Simulation summary

Q: What does HSE06-D3(BJ)//r2SCAN+rVV10 give for the reaction O-[C3H9Si]* + HfCp2Cl2 → O-Hf(C5H5)2Cl* + [C3H9Si]Cl (HfCp2Cl2 = dichlorobis(cyclopentadienyl)hafnium) at a full inhibitor layer of (dimethylamino)trimethylsilane (bound by SiMe3(NMe2) + H* → SiC3H9* + C2H7N; 2.8 per nm²) on amorphous SiO2 surface with an OH density of 4.1 nm⁻² (1.45 nm² cell) (remark: not checked against measurements; a higher saddle may lie on the way; one patch of a glass that a learned potential made; the slab has a lower form)?
A: The apparent activation energy relative to the separated reactants is 2.19 eV and the activation energy from the adsorbed state is 2.92 eV.